Calculated properties

ordered Ta0.25Nb0.75Pd2 in Immm
functional: r2SCAN+SOC
average DOS within approximately ±0.4 eV of the Fermi level: 0.572 states/eV per atom